First-principles data

Ag₅Al₂ in C2/c, no. 15; PBEsol; DOS near E_F (about ±0.4 eV) 0.270 states/eV per atom